We ran rev-vdW-DF2 on Ni overlayer of adatoms on Si-terminated NiSi₂(111) (A = 1.15 nm²) (remark: the surface itself rearranges; lies above a mixture of thinner and denser layers in rev-vdW-DF2) and found that its electron work function at a surface coverage of 7.8 nm⁻² is 4.92 eV, its mean net charge per adsorbate from Bader analysis, coverage 7.8 per nm² is -0.38 e, its electron work function at a surface coverage of 10.4 nm⁻² is 4.96 eV and its mean net charge per adsorbate from Bader analysis, coverage 10.4 per nm² is -0.41 e.
When a free-standing 1.25 nm diameter [111] nanowire of Pt (Fm-3m) (55 atoms per repeat) is calculated with r2SCAN on rescaled PBEsol geometries (remark: this method missed its lab check on elements' work functions), the electron work function is 5.44 eV.
When cod/Rh(211) (1.78 nm² cell, cod: 1,5-cyclooctadiene) is calculated with rev-vdW-DF2, the electron work function at a surface coverage of 0.6 nm⁻² is 4.51 eV, the mean net charge per adsorbate from Bader analysis, coverage 0.6 per nm² is -0.02 e, the electron work function at a surface coverage of 1.1 nm⁻² is 4.10 eV, the mean net charge per adsorbate from Bader analysis, coverage 1.1 per nm² is -0.09 e, the electron work function at a surface coverage of 1.7 nm⁻² is 3.78 eV and the mean net charge per adsorbate from Bader analysis, coverage 1.7 per nm² is -0.16 e.
When an adlayer of NiCp on Ni-terminated δ-Ni2Si(100) (axes b < a < c) (A = 1.57 nm²) is calculated with rev-vdW-DF2, the electron work function at a surface coverage of 0.6 nm⁻² is 4.58 eV, the mean net charge per adsorbate from Bader analysis, coverage 0.6 per nm² is -0.29 e, the electron work function at a surface coverage of 1.3 nm⁻² is 4.32 eV, the mean net charge per adsorbate from Bader analysis, coverage 1.3 per nm² is -0.33 e, the electron work function at a surface coverage of 2.5 nm⁻² is 4.00 eV and the mean net charge per adsorbate from Bader analysis, coverage 2.5 per nm² is -0.25 e.